Calculated properties

With r2SCAN, we obtain for NaBa4B10O18BrF2 in P2_1/c an E_f of -2.90 eV atom⁻¹.

With r2SCAN+rVV10, we obtain for C17H13NO5 in P-1 an E_f of -0.26 eV atom⁻¹.

Calculations on Co2PtS4 in Fd-3m with r2SCAN yield an E_f of -0.46 eV atom⁻¹.

Calculations on LiYPt2Ge2 in P-3m1 with r2SCAN yield an E_f of -0.94 eV atom⁻¹.

Calculations on La2CeAu2Zn2Si4 in Immm with r2SCAN yield an E_f of -0.76 eV atom⁻¹.

With r2SCAN+rVV10, we obtain for C17H8AgF3N2O3S in P-1 an E_f of -0.21 eV atom⁻¹.

Calculations on RbOsCl2F6 in Pmmn with r2SCAN+rVV10 yield an E_f of -1.91 eV atom⁻¹.

Calculations on CsRb2Ge2Br7 in C2/m with r2SCAN+rVV10 yield an E_f of -1.33 eV atom⁻¹.

With r2SCAN, we obtain for LaSc2Ag2 in P4/mbm an E_f of -0.14 eV atom⁻¹.

Calculations on Mg2PdCu in P4/mmm with r2SCAN yield an E_f of -0.39 eV atom⁻¹.

Calculations on CaHf2Rh3 in P4/mmm with r2SCAN yield an E_f of -0.84 eV atom⁻¹.

Calculations on MnFe2Se4 in C2/m with r2SCAN yield an E_f of -0.48 eV atom⁻¹.

Calculations on Tb3Co2Ge3 in Cmcm with r2SCAN yield an E_f of -0.73 eV atom⁻¹.

Calculations on Rb6AgF12 in R-3 with r2SCAN yield an E_f of -2.14 eV atom⁻¹.

With r2SCAN, we obtain for Ti5WCo4 in P4/mmm an E_f of -0.30 eV atom⁻¹.

Calculations on ZrPd5Zn in P4/mmm with r2SCAN yield an E_f of -0.61 eV atom⁻¹.